Calculated properties

crystal; system; theory; remark; result
amorphous oxide with a metal composition of In:Ga:Zn = 1:3:2; "In atom (bonded to 6 O; 3.14 Å from the defect) at interstitial H (charge -1; as H on metal; nearest metals Zn at 1.7 Å, Zn at 1.7 Å, Zn at 2.4 Å, Zn at 3.1 Å and In at 3.1 Å)"; HSE06 on r2SCAN geometries; "such values missed their lab check, which had only other elements; a learned potential made the glass; usually not the lowest form at this charge"; ¹¹⁵In NQCC (C_Q) -221 MHz
amorphous oxide with a metal composition of In:Ga:Zn = 4:1:1; In atom (bonded to 5 O at 2.08 to 2.19 Å), defect-free, quenched sample 4; r2SCAN meta-GGA; "such values missed their lab check, which had only other elements; a learned potential made the glass"; "¹¹⁵In NQCC (C_Q) 116 MHz; electric field gradient asymmetry parameter 0.55"
amorphous In-Ga oxide (In:Ga = 3:1); "In atom (bonded to 7 O; 3.97 Å from the defect) at an O vacancy holding one H (charge +1; as H on metal; the missing O was bonded to 2 In and 1 Ga; nearest metals Ga at 1.8 Å, In at 2.6 Å, In at 2.6 Å, Ga at 2.9 Å and In at 3.6 Å)"; r2SCAN meta-GGA; "such values missed their lab check, which had only other elements; a learned potential made the glass"; "¹¹⁵In NQCC (C_Q) -117 MHz; electric field gradient asymmetry parameter 0.60"
low-density a-InGaZnO4 (ρ = 5.24 g/cm³); "In atom (bonded to 5 O; 2.79 Å from the defect) at interstitial H (charge -1; as H on metal; nearest metals In at 1.8 Å, In at 2.8 Å, Ga at 3.0 Å, Zn at 3.2 Å and In at 3.3 Å)"; r2SCAN meta-GGA; "such values missed their lab check, which had only other elements; a learned potential made the glass; usually not the lowest form at this charge; includes a lasting rearrangement of the glass"; "¹¹⁵In NQCC (C_Q) 224 MHz; electric field gradient asymmetry parameter 0.21"
amorphous In-Ga-Zn oxide (In:Ga:Zn = 1:1:2); "In atom (bonded to 5 O; 3.90 Å from the defect) at an O vacancy (charge +2; the missing O was bonded to 2 In and 2 Zn; nearest metals In at 2.0 Å, Zn at 2.4 Å, In at 2.5 Å, Zn at 3.2 Å and Zn at 3.3 Å)"; r2SCAN meta-GGA; "such values missed their lab check, which had only other elements; a learned potential made the glass; includes a lasting rearrangement of the glass"; "¹¹⁵In NQCC (C_Q) -334 MHz; electric field gradient asymmetry parameter 0.29"
amorphous oxide with a metal composition of In:Ga:Zn = 2:1:1; In atom (bonded to 4 O at 2.01 to 2.13 Å), defect-free, quenched sample 1; LAK on r2SCAN geometries; "such values missed their lab check, which had only other elements; a learned potential made the glass"; ¹¹⁵In NQCC (C_Q) 206 MHz
amorphous ternary oxide containing indium and gallium in a mole ratio of 2 to 1; "In atom (bonded to 5 O; 2.97 Å from the defect) at an O vacancy holding one H (charge +1; as H on metal; the missing O was bonded to 1 In and 2 Ga; nearest metals Ga at 2.1 Å, Ga at 2.5 Å, In at 3.1 Å, Ga at 3.2 Å and Ga at 3.6 Å)"; HSE06 on r2SCAN geometries; "such values missed their lab check, which had only other elements; a learned potential made the glass"; ¹¹⁵In NQCC (C_Q) 276 MHz
amorphous In2O3 (a-In2O3); In atom (bonded to 6 O at 2.11 to 2.48 Å), defect-free, quenched sample 2; LAK on r2SCAN geometries; "such values missed their lab check, which had only other elements; a learned potential made the glass"; ¹¹⁵In NQCC (C_Q) 266 MHz
amorphous In-Ga-Zn oxide (In:Ga:Zn = 5:1:3); "In atom (bonded to 5 O; 2.94 Å from the defect) at interstitial H (charge +1; as a hydroxyl; nearest metals In at 2.5 Å, In at 2.7 Å, Zn at 2.8 Å, In at 2.9 Å and In at 3.0 Å)"; r2SCAN meta-GGA; "such values missed their lab check, which had only other elements; a learned potential made the glass"; "¹¹⁵In NQCC (C_Q) -162 MHz; electric field gradient asymmetry parameter 0.58"
amorphous oxide with a metal composition of In:Ga:Zn = 4:2:3; In atom (bonded to 6 O at 2.16 to 2.25 Å), defect-free, quenched sample 5; LAK on r2SCAN geometries; "such values missed their lab check, which had only other elements; a learned potential made the glass"; ¹¹⁵In NQCC (C_Q) -87 MHz
amorphous oxide with a metal composition of In:Ga:Zn = 1:2:1; In atom (bonded to 5 O at 2.03 to 2.26 Å), defect-free, quenched sample 4; HSE06 on r2SCAN geometries; "such values missed their lab check, which had only other elements; a learned potential made the glass; the sign means little, as η is near 1"; ¹¹⁵In NQCC (C_Q) 192 MHz
amorphous oxide with a metal composition of In:Ga:Zn = 3:1:2; "In atom (bonded to 5 O; 3.91 Å from the defect) at an O vacancy holding one H (charge +1; as H on metal; the missing O was bonded to 2 In and 1 Ga; nearest metals In at 2.0 Å, In at 2.4 Å, Ga at 2.4 Å, Ga at 3.2 Å and Zn at 3.5 Å)"; r2SCAN meta-GGA; "such values missed their lab check, which had only other elements; a learned potential made the glass; the sign means little, as η is near 1"; "¹¹⁵In NQCC (C_Q) 141 MHz; electric field gradient asymmetry parameter 0.97"
amorphous In-Ga-Zn oxide (In:Ga:Zn = 10:1:1); In atom (bonded to 5 O at 2.10 to 2.23 Å), defect-free, quenched sample 4; r2SCAN with semicore states; "such values missed their lab check, which had only other elements; a learned potential made the glass"; ¹¹⁵In NQCC (C_Q) -168 MHz
amorphous ternary oxide containing indium and zinc in a mole ratio of 1 to 1; In atom (bonded to 6 O at 2.09 to 2.38 Å), defect-free, quenched sample 2; r2SCAN meta-GGA; "such values missed their lab check, which had only other elements; a learned potential made the glass"; "¹¹⁵In NQCC (C_Q) 132 MHz; electric field gradient asymmetry parameter 0.81"
amorphous In-Zn oxide (In:Zn = 2:1); In atom (bonded to 5 O at 2.07 to 2.24 Å), defect-free, quenched sample 1; HSE06 on r2SCAN geometries; "such values missed their lab check, which had only other elements; a learned potential made the glass"; ¹¹⁵In NQCC (C_Q) -315 MHz
amorphous oxide with a metal composition of In:Ga:Zn = 2:1:2; In atom (bonded to 6 O at 2.07 to 2.51 Å), defect-free, quenched sample 2; r2SCAN with semicore states; "such values missed their lab check, which had only other elements; a learned potential made the glass"; ¹¹⁵In NQCC (C_Q) -321 MHz